First-principles data

| Compound | Case | Theory | Remark | Result |
|---|---|---|---|---|
| Gd in place of Hf at the 180° domain wall on (110) in polar orthorhombic (Pca21) HfO2 | with the tetragonal pattern reversed and the polar layers in register, charge -1, defect at (0, 0, 0) of the non-polar parent's cell, one defect per 73 Å² of wall, wall moving with oxygen crossing the cation plane | HSE06 on r2SCAN+rVV10 geometries | not checked against measurements; depends on the cell's width; uncorrected for its images' field, which can attract the wall | largest overall uphill energy for the domain wall to get past the defect, easier of the two directions 0.404 eV; maximum cumulative energy rise as the domain wall passes the defect, harder direction 0.462 eV |
| Ga-site Mg paired with Ga-site Hf at the (21$\bar{3}$0) 180° domain boundary in GaN (wurtzite) | IDB*-type boundary kinked every 2½ cells, advancing by displacement of its kinks, defect in the 0 charge state occupying (0.333, 0.667, 0) and (-0.667, -0.333, 0) of the non-polar parent structure's cell, 87 Å² of wall per defect | LDA on r2SCAN+rVV10 geometries | not checked against measurements | largest overall uphill energy for the domain wall to get past the defect, easier of the two directions 1.286 eV; maximum cumulative energy rise as the domain wall passes the defect, harder direction 1.351 eV; intrinsic domain-wall motion barrier (no defect) for the same wall area 1.146 eV |